| Compound | System | Theory | Remark | Result |
|---|---|---|---|---|
| wurtzite GaN with Mg on 16.7% of the cation sites and Si on 16.7% of the cation sites | (0001) film at -2% biaxial strain, one quasi-random Ga32Mg8Si8N48 cell | HSE06 on r2SCAN+rVV10 geometries | this method missed its lab check | computed band gap (counting any defect levels) 3.10 eV |
| Hf0.5Zr0.5O2 in space group Pca2₁ (No. 29) | film orientation (011), 0% biaxial strain, Hf16Zr16O64 simulation cell, one quasi-random structure | r2SCAN+rVV10 | not checked against measurements | computed band gap 4.58 eV |
| tetragonal (P42/nmc) HfO2 with Mg on 6.25% of the cation sites and compensating vacancies on 3.12% of the O sites | stress-free, one quasi-random Hf30Mg2O62 cell | HSE06 hybrid DFT | not checked against measurements; the tetragonal cell is distorted, and is tetragonal only on average | computed band gap (counting any defect levels) 6.05 eV |
| planar-constrained hexagonal h-AlN with 16.7% of the cations replaced by Gd | wz (0001) in-plane lattice, ε∥ = +1%, 1 SQS, Al40Gd8N48 | HSE06 on r2SCAN+rVV10 geometries | this method missed its lab check; 4f levels left out | computed band gap (counting any defect levels) 3.01 eV |
| t-phase (P42/nmc) Hf0.5Zr0.5O2 with Ca dopants on 3.12% of cation sites and both compensating (1.56%) and uncompensated (1.56%) vacancies on the O sublattice | fully relaxed, single Zr16Hf15CaO62 SQS | HSE06 on r2SCAN+rVV10 geometries | not checked against measurements | computed band gap (counting any defect levels) 2.21 eV |
| monoclinic (P21/c) HfO2 with Sr on 3.12% of the cation sites and compensating vacancies on 1.56% of the O sites | clamped to the polar phase's (111) plane at +2% biaxial strain, in its own lowest orientation, one quasi-random Hf31SrO63 cell | HSE06 on r2SCAN+rVV10 geometries | not checked against measurements | computed band gap (counting any defect levels) 5.29 eV |
| m-HfO2 (space group P21/c) with uncompensated oxygen vacancies at 3.12% of oxygen sites | no applied stress or strain, modeled with a Hf32O62 cell | HSE06 on r2SCAN+rVV10 geometries | not checked against measurements | computed band gap (counting any defect levels) 1.96 eV |
| ML ZrSe2/ML Ga2Se3 vdW heterostructure (Ga2Se3 in the polar α-In2Se3 phase) | 1×1 on 1×1 supercell, polar layer strained to match, polarization pointing away from ZrSe2, which sits on the sixfold-coordinated side | HSE06 on r2SCAN+rVV10 geometries | not checked against measurements | computed band gap 1.16 eV |